Calculated properties

Formula, Case, Theory, Remark, "Gibbs energy of the second intermediate relative to the separated reactants (with the bond broken and a new group on the center, 25 °C) [kJ/mol]"
"GeH(GeH3)F-GeH3 + F⁻ reaction in water (Ge-Ge cleavage, Ge cluster model)", "with 3 extra explicit water molecules and 1 M etchant, via an associative route", LC-ωPBE-D3(BJ)/SMD//B3LYP-D4, this method missed its lab check; a structure keeps a stray imaginary mode, 144.9